Simulation summary

tetragonal silver iodide by optB86b-vdW => D_calc 6.31 g/cm^3, decomposition energy (negative if stable) -69 meV/atom; vs experiment: AgI (iodyrite, hexagonal, P63mc): density 5.69 g/cm³ (specific gravity)
Be2 Ge1 Te3 in R3m by r2SCAN+rVV10 => D_calc 5.43 g/cm^3, decomposition energy (negative if stable) 48 meV/atom, cohesive energy (E_coh) 3.51 eV/atom
Ga4 In2 O9 in P-3c1 by r²SCAN => D_calc 6.77 g/cm^3, decomposition energy (negative if stable) 49 meV/atom, cohesive energy (E_coh) 4.71 eV/atom
Ge1 Na1 S1 in P-3m1 by r2SCAN+rVV10 => D_calc 2.91 g/cm^3, decomposition energy (negative if stable) 154 meV/atom, cohesive energy (E_coh) 3.46 eV/atom, electronic DOS g(EF) 0.04 per eV per atom
Ba1 Ga3 Sr1 in Cmcm by r²SCAN => D_calc 4.84 g/cm^3, decomposition energy (negative if stable) 20 meV/atom, cohesive energy (E_coh) 3.01 eV/atom, electronic DOS g(EF) 0.69 per eV per atom
O2 Ti3 in R-3c by r²SCAN => D_calc 5.25 g/cm^3, decomposition energy (negative if stable) 55 meV/atom, cohesive energy (E_coh) 6.21 eV/atom, electronic DOS g(EF) 0.25 per eV per atom
B2 Mn1 Tc1 in I4_1md by r²SCAN => D_calc 7.83 g/cm^3, decomposition energy (negative if stable) -14 meV/atom, cohesive energy (E_coh) 5.91 eV/atom, electronic DOS g(EF) 0.33 per eV per atom
F1 Ga4 O7 Zn2 in R3m by r²SCAN => D_calc 5.89 g/cm^3, decomposition energy (negative if stable) 138 meV/atom, cohesive energy (E_coh) 4.41 eV/atom, electronic DOS g(EF) 0.07 per eV per atom
palladium sulfide in P4_2/mmc by r2SCAN+rVV10 => D_calc 6.18 g/cm^3, decomposition energy (negative if stable) 25 meV/atom, cohesive energy (E_coh) 4.21 eV/atom; vs experiment: PdS (P42/m): cohesive energy 724 kJ/mol (heats of formation); PdS (vysotskite, P42/m): density 6.69 g/cm³
wurtzite boron arsenide in P6_3mc by r²SCAN => D_calc 5.20 g/cm^3, decomposition energy (negative if stable) 33 meV/atom, cohesive energy (E_coh) 4.60 eV/atom; vs experiment: BAs (F-43m): density 5.22 g/cm³
Mo1 N4 W1 Zn1 in R3m by r²SCAN => D_calc 9.85 g/cm^3, decomposition energy (negative if stable) 94 meV/atom, cohesive energy (E_coh) 5.30 eV/atom
Os1 Pt1 Re6 in P-6m2 by r²SCAN => D_calc 21.38 g/cm^3, decomposition energy (negative if stable) 25 meV/atom, cohesive energy (E_coh) 7.53 eV/atom, electronic DOS g(EF) 0.76 per eV per atom
Cs3Ti2O2Br7 in Cmcm by r²SCAN => D_calc 3.84 g/cm^3, decomposition energy (negative if stable) 44 meV/atom, cohesive energy (E_coh) 3.97 eV/atom
Ge3 Te5 in R-3m by r2SCAN+rVV10 => D_calc 6.59 g/cm^3, decomposition energy (negative if stable) 111 meV/atom, cohesive energy (E_coh) 3.03 eV/atom, electronic DOS g(EF) 0.54 per eV per atom
B12 Ta3 W2 in P6/mmm by r²SCAN => D_calc 11.11 g/cm^3, cohesive energy (E_coh) 7.23 eV/atom, electronic DOS g(EF) 0.20 per eV per atom
Ge3 Ti5 in I4/mcm by r²SCAN => D_calc 5.98 g/cm^3, decomposition energy (negative if stable) 31 meV/atom, cohesive energy (E_coh) 5.10 eV/atom, electronic DOS g(EF) 0.53 per eV per atom
Sb3 Te2 in R-3m by r2SCAN+rVV10 => D_calc 6.60 g/cm^3, decomposition energy (negative if stable) 36 meV/atom, cohesive energy (E_coh) 2.73 eV/atom, electronic DOS g(EF) 0.54 per eV per atom
copper monosulfide in R-3m by r2SCAN+D4 => D_calc 4.57 g/cm^3, decomposition energy (negative if stable) 130 meV/atom, electronic DOS g(EF) 0.95 per eV per atom; vs experiment: CuS (covellite, P63/mmc): density 4.68 g/cm³ (specific gravity)
In1 Na1 Sb4 Sn2 in I-4 by r²SCAN => D_calc 4.90 g/cm^3, decomposition energy (negative if stable) 102 meV/atom, cohesive energy (E_coh) 2.62 eV/atom
Al8 Li4 N16 Nb3 V1 in P2_1 by r²SCAN => D_calc 3.72 g/cm^3, cohesive energy (E_coh) 5.56 eV/atom
Cu1 In2 Na1 Te4 in I-42m by r2SCAN+rVV10 => D_calc 5.16 g/cm^3, decomposition energy (negative if stable) 53 meV/atom, cohesive energy (E_coh) 3.05 eV/atom
Zn1 Zr2 in I4/mmm by r²SCAN => D_calc 6.72 g/cm^3, decomposition energy (negative if stable) 19 meV/atom, cohesive energy (E_coh) 4.47 eV/atom, electronic DOS g(EF) 0.95 per eV per atom
Sc2Zr5B12N in R-3m by r²SCAN => D_calc 5.53 g/cm^3, decomposition energy (negative if stable) 16 meV/atom, electronic DOS g(EF) 0.13 per eV per atom
WSCl2 in Cmcm by r2SCAN+U+rVV10 => D_calc 4.91 g/cm^3